Simulation summary

Within PBEsol, AlN (on the lattice of GaN) is found to have a lowest ω_opt(Γ) (< 0 if imaginary) of 233.2 1/cm.
Within PET-OMat-S (machine-learned potential), NiAs-type NiTe (-2% uniaxial strain along [0001]) is found to have a lowest ω_opt(Γ) (< 0 if imaginary) of 93.58 1/cm.